Calculated properties

Al4 Ir2 Mn1 (R-3m, rhombohedral) by HSE06 => theoretical bandgap 0.00 eV
HfOsAs (P-62m), (10-10) surface, 11.3 Å film by HSE06 (remark: doubtful: the cells may differ in a second way, such as a distortion that only some of them made, so their differences needn't come from the stated change) => electronic density of states near the Fermi level (within about 0.2 eV) 0.384 states/eV per atom
Sc4BiSe3 (Pmmm), neutral Se vacancy (site 1 of 2), 32-atom cell by r²SCAN => electronic density of states near the Fermi level (within about 0.4 eV) 0.604 states/eV per atom
C4 Mo2 Si1 Ti1 (P3m1, trigonal), V(Ti) (q = 0) defect, 32-atom supercell by r²SCAN+D3(BJ)-ATM => electronic density of states near the Fermi level (within about 0.4 eV) 0.297 states/eV per atom
Ca6 O1 Sn2(10-11) (P-3m1, trigonal), 12.3 Å thick film by PBEsol => γ_surf 0.80 J/m^2
Mg5Y (P4/mmm), (101) surface, 6.7 Å film by r²SCAN+D3(BJ) (remark: doubtful) => electronic density of states near the Fermi level (within about 0.2 eV) 0.835 states/eV per atom
CuAu-ordered copper indium disulfide by PBEsol+U => theoretical largest eigenvalue gap in the neighborhood of the Fermi level 0.573 eV, theoretical energy of the lowest unoccupied state relative to the highest occupied state 0.573 eV [experimental value: CuInS2 (chalcopyrite, I-42d): band gap 1.55 eV]
Co3 La2 Ru1(10-10) (P63/mmc, hexagonal), 8.9 Å thick film by HSE06 => electronic density of states near the Fermi level (within about 0.2 eV) 0.410 states/eV per atom, spin polarization near the Fermi level -1.90 %, largest local spin magnetic moment μ_spin 2.070 μ_B
N1 Sc2 Zn1(001) (Cmcm, orthorhombic), 8.8 Å thick film by HSE06 => electronic density of states near the Fermi level (within about 0.2 eV) 0.540 states/eV per atom
monoclinic manganese metagermanate(001), 7.7 Å thick film by r²SCAN (remark: not the ground state) => largest local spin magnetic moment μ_spin 4.379 μ_B
Cu4Ge2Te3Se3 (P1) by MACE-MPA-0 (machine-learned potential) => cell volume per atom 25.0 Å3/atom
Mn6 Nb7 (R-3m, rhombohedral) by PBEsol (remark: doubtful: two programs disagree under PBEsol) => net spin moment 0.15 Bohr magnetons per atom